## NaGaO2 (R-3m)
r²SCAN results
conduction-band effective mass: 0.30 m_0

## AgCuBi2O2S2 (P-4m2, tetragonal)
PBEsol+D3(BJ) results
conduction-band effective mass: 0.22 m_0

## mercury zinc sulfide (HgZnS2) (R3m, rhombohedral)
r²SCAN results
conduction-band effective mass: 0.10 m_0

## C10H12O8 (P-1), at 1.5 GPa
MGGAC results
remark: doubtful
conduction-band effective mass: 5.03 m_0

## K4CdAsP (R3m, rhombohedral)
r²SCAN results
conduction-band effective mass: 0.27 m_0

## C6H8N2O4S (P21/m, monoclinic)
rev-vdW-DF2 results
remark: doubtful
conduction-band effective mass: 2.84 m_0

## YCu2BiO2Se2 (Cmm2, orthorhombic), ordered variant in Cmm2
GGA-PBEsol results
conduction-band effective mass: 0.49 m_0

## InAl3AsSb3 (R3m)
GGA-PBEsol results
conduction-band effective mass: 0.05 m_0

## In2HfBr2I4 (C2/m, monoclinic), under biaxial strain of -3% in the (100) plane
GGA-PBEsol results
remark: doubtful
conduction-band effective mass: 0.80 m_0

## Cu4Ca2SiGeS8 (Amm2, orthorhombic)
MS1 results
conduction-band effective mass: 0.33 m_0

## Cs2SeS2 (Cmc21), -3% uniaxial strain along [001], other dimensions held
HSE results
conduction-band effective mass: 0.61 m_0

## tungsten molybdenum selenide (WMo2Se6) (P-6m2, hexagonal), +3% equibiaxial strain in (0001), other strain components zero
GFN1-xTB (tight binding) results
remark: doubtful: it relaxed to a cell whose proportions differ from the given one's by over 8%
conduction-band effective mass: 0.98 m_0